First-principles data

PET-OMat-S (machine-learned potential) predicts that tetragonal Sc4LiAg3Se8 (space group I-4) has an atomic volume of 21.9 A^3/atom.
DD-r2SCANH gives a Sb-for-P substitution (Sb_{P}) (site 3 of 3) in monoclinic Al7P3As4 (space group Cm) (16.7% Sb substitution) a calculated maximum gap around the Fermi energy of 2.129 eV and a calculated gap between the highest occupied and lowest unoccupied levels of 2.129 eV.
TPSS gives 4H-BaRuO3 a calculated bandgap energy of 0.00 eV.
LDA gives Se substituting for Cl in Sb4O5Cl2 (space group P21/c) (1 in 8) a total spin moment m_s of the cell of 0.999 Bohr magnetons and a maximum spin magnetic moment on a single atom of 0.212 Bohr magnetons.
PBEsol predicts that the monoclinic Pt3Au2Cu4(001) surface (space group C2/m) (film 15.6 angstroms in thickness) has an average DOS within approximately ±0.2 eV of the Fermi level of 0.523 states/eV per atom.
r2SCAN+rVV10 gives a Te-for-In substitution (Te_{In}) (site 1 of 2) in InVO4-I (12.5% Te substitution) a total spin moment m_s of the cell of 1 Bohr magnetons and a maximum spin magnetic moment on a single atom of 0.149 Bohr magnetons.
HSE12s+SOC gives the (010) surface of Au3GaSn (space group P21/m) (4.2 Å film) a work function of 4.51 eV.
r2SCAN predicts that monoclinic Sr2Bi2O2Te3 (space group C2/m) has a length of lattice vector a of 14.43 Å, a unit-cell edge length b of 4.298 Å, a c lattice constant of 9.746 Å, a ρ_calc of 6.496 g cm⁻³, an average nearest-neighbor distance of 2.530 Å and a conventional-cell β of 121.5 deg.